1. RbSc(SeO₃)₂ [P6₃mc]: DFT-r2SCAN static dielectric constant ε0 9.7
2. PbICl [C2/m]: r2SCAN, of the electrons alone, at long wavelengths birefringence 0.324, refractive index 2.472
3. KMoAsO₆ [P312]: DFT-r2SCAN calculated EP at the smallest direct gap 0.01 eV
4. AgCaTeF [P4/nmm]: r2SCAN+rVV10 total magnetic moment per atom 0.00 μB/atom
5. CaI2·H2O [Imm2]: r2SCAN+rVV10 mass density 4.02 g/cm3
6. YB₆ [P4/mmm]: DFT-r2SCAN decomposition energy ΔEd (compound minus competing phases) 14 meV/atom, DOS at the Fermi level 0.11 per eV per atom
7. Rb₃TlF₄ [Pm3̄m]: DD-r2SCANH with spin-orbit coupling DD-r2SCANH minimum direct gap minus fundamental gap 0.00 eV
8. SnGeI₄ [Pmm2]: DFT-r2SCAN mean in-plane me* (r²SCAN) 0.15 mₑ
9. NaMnBi [P4/nmm]: DFT-r2SCAN total magnetic moment per atom 0.00 μB/atom
10. TlScS2 [R-3m]: r2SCAN+rVV10 atomic volume 22.9 A^3/atom
11. LiCd₂Cl₅ [P3m1]: r2SCAN+D4 total magnetic moment per atom 0.00 μB/atom
12. PdTeSe [P3m1]: r2SCAN+rVV10 ωp (maximum over directions) 5.16 eV, in-plane averaged ωp 5.16 eV
13. SrPtGa₆ [P4/mmm]: r2SCAN+rVV10 atomic volume 19.1 A^3/atom
14. rock-salt HfN [Fm3̄m]: r2SCAN+rVV10 total magnetic moment per atom 0.00 μB/atom
15. GeAsP [Pmc2₁]: optB86b-vdW total magnetic moment per atom 0.00 μB/atom
16. Ac₂Os₂I [P6̄m2]: r2SCAN+rVV10 ΔEf -0.62 eV/atom